DFT results

formula	space group	theory	result
EuNi2P2	I4/mmm	r2SCAN+U	mean Eu spin magnetic moment including the spin polarization it induces 6.95 μ_B
TaRuRhZn	F4̄3m	DFT-r2SCAN	occupation n_3d per Zn atom 9.9; DOS-weighted average of E − EF over occupied Zn 3d states -7.48 eV
Cs2AgPuBr6	Fm-3m	r2SCAN+rVV10	E_hull 0.0 meV per atom; cohesive energy Ec 3.45 eV atom⁻¹; D_calc 5.07 g cm⁻³; formation energy per atom including spin-orbit coupling -1.708 eV atom⁻¹
NbMoRhIr	Pmmm	DFT-r2SCAN	product of resistivity and electron mean free path along the least favourable axis 6.59 ×10⁻¹⁶ Ω m²